DFT results

Ba3Ta4O12 in Im-3m was studied in HSE, where its V/N equals 13.8 Å³ per atom.

Within r²SCAN, a (100) slab of rocksalt TiN is found to have a CO adsorption energy (r2SCAN) of -0.75 eV.

Within a fit to the RPA's screening (on r²SCAN's bands), tetragonal GaZn2AgS4 in I-42m, #121 is found to have a screening wave vector of 1.27 Å⁻¹.

Within r²SCAN, tetragonal Zn4Ir in I4/m, #87 is found to have a magnetic moment of 0.00 μB/atom.

Within r²SCAN+rVV10, a (110) slab of monoclinic InTeS in P21/c, #14 is found to have an IP of 5.05 eV.

Within r²SCAN, orthorhombic MnReHf in Amm2, #38 is found to have a heat of formation of -0.34 eV atom⁻¹.

Within r²SCAN+rVV10, tetragonal BeZnTe2 in P-4m2, #115 is found to have a minimum anti-site pair energy of -0.08 eV.

LaVO4 in I41/a was studied in HSE06 (on a learned potential's structures, which DFT didn't relax again where its forces were small, with any size correction from that potential's own relaxations, and in HSE06's lattice), where its energy barrier for interstitial hydrogen migration in three dimensions with the HSE06 hybrid functional equals 0.563 eV.

The (01-12) surface of Ba3NiTa2O9 in P-3m1 was studied in r²SCAN, where its surface energy per unit area equals 1.02 J m-2.

Within r²SCAN, cubic PaNaO3 in Pm-3m, #221 is found to have a shear modulus G of 60 GPa and a Young's modulus of 158 GPa.

Within HSE, tetragonal ZnMgSe2 in I-42d, #122 is found to have a magnetic moment of 0.00 μB/atom.

The (201) surface of YPt2Ge in Pnma was studied in r²SCAN+rVV10, where its surface energy per unit area equals 1.53 J m-2.